compound, space group, system, functional, remark, formation energy [eV atom⁻¹]
WPb2, P6222, -, r2SCAN meta-GGA, -, 1.10
SbAsTa2O8, P1, -, WC, doubtful: it includes the strain energy of another functional's geometry, -2.16
RhIrAl2, P4/mmm, -, r2SCAN meta-GGA, -, -1.12
GdCuZn, No. 44, -, DFT (PBE), -, -0.31
In3GaAs3Sb, Pm, -, vdW-DF-C09, -, -0.14
AlB2N2P, No. 156, -, PET-OMAD-S (machine-learned potential), -, -0.67
BiSb3S3Te3, No. 160, -, PET-OMat-S+D3(BJ) (machine-learned potential), -, -0.22
ZrWSe2Te2, No. 10, -, DFT (PBEsol), doubtful: it includes the strain energy of another functional's geometry, -0.55
Zr4AlC3, No. 194, -, DFT (PBE), -, -0.83
W6CdPbSe6, No. 174, -, DFT (PBE), -, -0.16
PbZnS2, No. 186, -, rVV10, -, -0.68
Ni4PdCuSn2, No. 166, -, r2SCAN meta-GGA, doubtful: it includes the strain energy of another functional's geometry, -0.16
Ti2NBr, No. 187, -, r2SCAN meta-GGA, doubtful: it includes the strain energy of another functional's geometry, -1.00
LuMnHg2, No. 123, -, MACE-MPA-0 (machine-learned potential), -, -0.09
PbTi2SnO6, No. 123, -, SevenNet-0 (machine-learned potential), -, -2.28
CdZn3O4, R3m, -, optB88-vdW, doubtful: it includes the strain energy of another functional's geometry, -1.56
YSc5N6, No. 10, -, DFT (PBEsol), -, -2.03
TiMoSi2, No. 47, -, SCAN, -, -0.33
Sr2HfZrO6, P4/mmm, -, DFT (PBEsol), -, -3.42
Li4CaN2, No. 141, -, MACE-MPA-0 (machine-learned potential), -, -0.53
In4TeSe2S, No. 160, -, MACE-MPA-0+D3(BJ) (machine-learned potential), -, -0.45
Mg2SnSe6S, -, sheet, PW91, -, -0.48
InGa5PAs5, Cm, -, MACE-MPA-0+D3(BJ) (machine-learned potential), -, -0.29
SnGeSc4Se4Te4, -, sheet, PET-OMat-S (machine-learned potential), -, -1.09